isolated Ge⁰–Os⁰ atom pair, spin treatment: unrestricted, state: lowest found by scalar-relativistic r²SCAN (remark: spin-contaminated, so the true ground state's may differ) => net number of unpaired electrons at 1.3 Å 0.00
isolated Rb⁰–Sn⁰ atom pair, spin treatment: unrestricted, state: lowest found by scalar-relativistic r²SCAN => net number of unpaired electrons at 2.2 Å 1, net number of unpaired electrons at 2.4 Å 3, net number of unpaired electrons at 2.6 Å 3, net number of unpaired electrons at 2.8 Å 3
an isolated pair of neutral H and Y atoms, lowest electronic state found, spin-unrestricted by scalar-relativistic CCSD(T) (remark: unlike r2SCAN's) => net number of unpaired electrons at 0.05 Å 2, net number of unpaired electrons at 0.07 Å 2, net number of unpaired electrons at 0.1 Å 2, net number of unpaired electrons at 0.125 Å 2, net number of unpaired electrons at 0.15 Å 2, net number of unpaired electrons at 0.2 Å 2
isolated V⁰–Cu⁰ atom pair, spin treatment: unrestricted, state: lowest found by scalar-relativistic r²SCAN => net number of unpaired electrons at 1.8 Å 4, net number of unpaired electrons at 2 Å 4
isolated Ar⁰–Rh⁰ atom pair, spin treatment: unrestricted, state: lowest found by scalar-relativistic MP2 (remark: unlike r2SCAN's) => net number of unpaired electrons at 0.35 Å 1, net number of unpaired electrons at 3 Å 1
isolated Mo⁰–Sn⁰ atom pair, spin treatment: unrestricted, state: lowest found by scalar-relativistic MP2 (remark: less sure, as one determinant describes the pair poorly; unlike r2SCAN's) => net number of unpaired electrons at 1.5 Å 2
isolated Rb⁰–La⁰ atom pair, spin treatment: unrestricted, state: lowest found by scalar-relativistic LDA (remark: unlike r2SCAN's) => net number of unpaired electrons at 0.6 Å 2, net number of unpaired electrons at 1.2 Å 0.00, net number of unpaired electrons at 1.3 Å 0.00, net number of unpaired electrons at 1.5 Å 2, net number of unpaired electrons at 1.6 Å 2
isolated Mg⁰–Hg⁰ atom pair, spin treatment: unrestricted, state: lowest found by scalar-relativistic MP2 (remark: unlike r2SCAN's) => net number of unpaired electrons at 1.5 Å 0.00
isolated Nb⁰–Rh⁰ atom pair, spin treatment: unrestricted, state: lowest found by scalar-relativistic CCSD(T) (remark: unlike r2SCAN's) => net number of unpaired electrons at 0.45 Å 2, net number of unpaired electrons at 0.5 Å 2, net number of unpaired electrons at 0.6 Å 2
isolated Xe⁰–Os⁰ atom pair, spin treatment: unrestricted, state: lowest found by scalar-relativistic r²SCAN => net number of unpaired electrons at 1.5 Å 2, net number of unpaired electrons at 1.6 Å 2, net number of unpaired electrons at 1.8 Å 2, net number of unpaired electrons at 2 Å 2, net number of unpaired electrons at 2.4 Å 4, net number of unpaired electrons at 2.6 Å 4
isolated He⁰–Ca⁰ atom pair, spin treatment: unrestricted, state: lowest found by scalar-relativistic Hartree-Fock (remark: unlike r2SCAN's) => net number of unpaired electrons at 0.05 Å 2, net number of unpaired electrons at 0.15 Å 0.00, net number of unpaired electrons at 0.2 Å 0.00, net number of unpaired electrons at 0.25 Å 0.00, net number of unpaired electrons at 0.3 Å 0.00, net number of unpaired electrons at 0.35 Å 0.00
an isolated pair of neutral S and V atoms, lowest electronic state found, spin-unrestricted by scalar-relativistic CCSD(T) (remark: unlike r2SCAN's) => net number of unpaired electrons at 0.2 Å 1, net number of unpaired electrons at 1.3 Å 1, net number of unpaired electrons at 1.4 Å 1, net number of unpaired electrons at 1.5 Å 1
an isolated pair of neutral Cu and Re atoms, lowest electronic state found, spin-unrestricted by scalar-relativistic r²SCAN => net number of unpaired electrons at 0.9 Å 2, net number of unpaired electrons at 1 Å 2, net number of unpaired electrons at 1.1 Å 2, net number of unpaired electrons at 1.2 Å 4, net number of unpaired electrons at 1.3 Å 4, net number of unpaired electrons at 1.4 Å 4
isolated Kr⁰–Rh⁰ atom pair, spin treatment: unrestricted, state: lowest found by scalar-relativistic PBE0 (remark: unlike r2SCAN's) => net number of unpaired electrons at 0.35 Å 3, net number of unpaired electrons at 2.6 Å 1
isolated H⁰–Sc⁰ atom pair, spin treatment: unrestricted, state: lowest found by scalar-relativistic MP2 (remark: unlike r2SCAN's) => net number of unpaired electrons at 0.05 Å 2, net number of unpaired electrons at 0.07 Å 2, net number of unpaired electrons at 0.1 Å 2, net number of unpaired electrons at 0.125 Å 2, net number of unpaired electrons at 0.2 Å 0.00, net number of unpaired electrons at 0.25 Å 0.00
isolated K⁰–Mo⁰ atom pair, spin treatment: unrestricted, state: lowest found by scalar-relativistic r²SCAN => net number of unpaired electrons at 2 Å 5, net number of unpaired electrons at 2.2 Å 5, net number of unpaired electrons at 2.4 Å 5
an isolated pair of neutral Ag and Sn atoms, lowest electronic state found, spin-unrestricted by scalar-relativistic PBE0 (remark: unlike r2SCAN's) => net number of unpaired electrons at 0.5 Å 3
an isolated pair of neutral N and Mn atoms, lowest electronic state found, spin-unrestricted by scalar-relativistic LDA (remark: unlike r2SCAN's) => net number of unpaired electrons at 0.15 Å 0.00, net number of unpaired electrons at 0.5 Å 0.00, net number of unpaired electrons at 0.6 Å 0.00, net number of unpaired electrons at 0.7 Å 0.00, net number of unpaired electrons at 1.4 Å 2
isolated Ar⁰–I⁰ atom pair, spin treatment: unrestricted, state: lowest found by scalar-relativistic PBE0 (remark: unlike r2SCAN's) => net number of unpaired electrons at 0.25 Å 3
an isolated pair of neutral Ne and Cl atoms, lowest electronic state found, spin-unrestricted by scalar-relativistic r²SCAN => net number of unpaired electrons at 1.1 Å 1, net number of unpaired electrons at 1.2 Å 1, net number of unpaired electrons at 1.3 Å 1, net number of unpaired electrons at 1.4 Å 1, net number of unpaired electrons at 1.5 Å 1, net number of unpaired electrons at 1.6 Å 1
isolated Cl⁰–Ca⁰ atom pair, spin treatment: unrestricted, state: lowest found by scalar-relativistic r²SCAN => net number of unpaired electrons at 0.8 Å 3, net number of unpaired electrons at 0.9 Å 3, net number of unpaired electrons at 1 Å 3, net number of unpaired electrons at 1.1 Å 1, net number of unpaired electrons at 1.2 Å 1, net number of unpaired electrons at 1.3 Å 1
isolated Ba⁰–W⁰ atom pair, spin treatment: unrestricted, state: lowest found by scalar-relativistic LDA (remark: unlike r2SCAN's) => net number of unpaired electrons at 0.7 Å 4, net number of unpaired electrons at 1.5 Å 2, net number of unpaired electrons at 1.6 Å 2, net number of unpaired electrons at 1.8 Å 2, net number of unpaired electrons at 2 Å 2
isolated F⁰–Ne⁰ atom pair, spin treatment: unrestricted, state: lowest found by scalar-relativistic r²SCAN => net number of unpaired electrons at 0.07 Å 1, net number of unpaired electrons at 0.1 Å 1, net number of unpaired electrons at 0.125 Å 1, net number of unpaired electrons at 0.15 Å 1, net number of unpaired electrons at 0.2 Å 1, net number of unpaired electrons at 0.25 Å 1
isolated He⁰–Br⁰ atom pair, spin treatment: unrestricted, state: lowest found by scalar-relativistic r²SCAN => net number of unpaired electrons at 0.3 Å 1, net number of unpaired electrons at 0.35 Å 1, net number of unpaired electrons at 0.4 Å 1, net number of unpaired electrons at 0.45 Å 1, net number of unpaired electrons at 0.5 Å 1, net number of unpaired electrons at 0.6 Å 1
Cr + Cr system (two neutral atoms in free space), spin treatment: unrestricted, state: lowest found by scalar-relativistic r²SCAN => net number of unpaired electrons at 0.5 Å 0.00, net number of unpaired electrons at 0.6 Å 0.00, net number of unpaired electrons at 0.7 Å 0.00, net number of unpaired electrons at 0.8 Å 0.00, net number of unpaired electrons at 0.9 Å 0.00, net number of unpaired electrons at 1 Å 0.00
isolated Rb⁰–Te⁰ atom pair, spin treatment: unrestricted, state: lowest found by scalar-relativistic LDA (remark: unlike r2SCAN's) => net number of unpaired electrons at 0.35 Å 1, net number of unpaired electrons at 0.5 Å 3
an isolated pair of neutral Ag and Ta atoms, lowest electronic state found, spin-unrestricted by scalar-relativistic r²SCAN => net number of unpaired electrons at 0.4 Å 4, net number of unpaired electrons at 0.45 Å 4, net number of unpaired electrons at 0.5 Å 4, net number of unpaired electrons at 0.6 Å 6, net number of unpaired electrons at 0.7 Å 6, net number of unpaired electrons at 0.8 Å 4
Nb + Nb system (two neutral atoms in free space), spin treatment: unrestricted, state: lowest found by scalar-relativistic r²SCAN => net number of unpaired electrons at 0.3 Å 0.00, net number of unpaired electrons at 0.35 Å 2, net number of unpaired electrons at 0.4 Å 2, net number of unpaired electrons at 0.6 Å 0.00, net number of unpaired electrons at 0.7 Å 0.00, net number of unpaired electrons at 0.8 Å 0.00
isolated Ti⁰–Kr⁰ atom pair, spin treatment: unrestricted, state: lowest found by scalar-relativistic PBE0 (remark: unlike r2SCAN's) => net number of unpaired electrons at 1.2 Å 2, net number of unpaired electrons at 1.3 Å 2, net number of unpaired electrons at 1.4 Å 2, net number of unpaired electrons at 2 Å 2
isolated Te⁰–Tl⁰ atom pair, spin treatment: unrestricted, state: lowest found by scalar-relativistic r²SCAN => net number of unpaired electrons at 0.4 Å 3, net number of unpaired electrons at 0.45 Å 3, net number of unpaired electrons at 0.5 Å 3, net number of unpaired electrons at 0.6 Å 5, net number of unpaired electrons at 0.7 Å 3, net number of unpaired electrons at 0.8 Å 3
isolated P⁰–K⁰ atom pair, spin treatment: unrestricted, state: lowest found by scalar-relativistic PBE0 (remark: unlike r2SCAN's) => net number of unpaired electrons at 0.7 Å 0.00
an isolated pair of neutral N and Fe atoms, lowest electronic state found, spin-unrestricted by scalar-relativistic r²SCAN => net number of unpaired electrons at 0.125 Å 3, net number of unpaired electrons at 0.15 Å 3, net number of unpaired electrons at 0.2 Å 1, net number of unpaired electrons at 0.25 Å 1, net number of unpaired electrons at 0.3 Å 1, net number of unpaired electrons at 0.35 Å 3